According to r2SCAN meta-GGA, Fe9Co2Ni [P4/mmm, No. 123] has a lowest Γ-point phonon frequency excluding acoustic modes (imaginary reported as negative) of 148.1 cm-1.